First-principles data

rutile tin dioxide, Zn(Sn)–F(O), charge 0, spin 1/2, about Cs symmetry, nucleus: Sn with 6 O at 2.01 to 2.08 Å, 4.71 Å from the atom with the most spin / PBEsol on HSE06 geometries (remark: the isotropic part lacks core polarization) / Fermi contact term of the ¹¹⁹Sn hyperfine interaction: 29.4 MHz / A_dip(¹¹⁹Sn) (A∥ = A_iso + 2A_dip): 0.37 MHz